According to r2SCAN, PdAu2F8 (space group P21/c) has an E_form of -1.27 eV per atom.

According to r2SCAN+rVV10, Sr2Ge2Se5 (space group P2_1/c, no. 14) has an E_form of -1.25 eV per atom.

According to r2SCAN+U, a random solid solution of LaTi0.625Sc0.375O3 (space group Pnma, no. 62) has an E_form of -3.70 eV per atom.

According to r2SCAN+rVV10, Ba2GeAs2 (space group P2_1/c, no. 14) has an E_form of -1.11 eV per atom.